Simulation summary

Compound & Symmetry & Case & Method & Result \\
\hline
ordered Cd0.5Zn0.5S & P-4m2 & - & Stillinger-Weber (force field) & ΔE (vs. Pm phase) -5.48 meV per atom \\
WMo & Cmmm & -1.2% biaxial strain in the (001) plane & WC & volume per atom 15 Å^3/atom \\
ordered Zr0.5Ti0.5O2 & Pmn2_1 & biaxial ε_∥ = -2%, (001) plane & LDA & direction-averaged hole mass m_h (harmonic mean) 3.323 mₑ \\
MnPtNi2 & Pmm2 & - & PBEsol & volume per atom 12 Å^3/atom \\